PET-MAD (a learned potential that was trained on r2SCAN), at its own relaxed structure and not DFT's gives LaAl (#63) a volume per atom of 26.5 A^3/atom.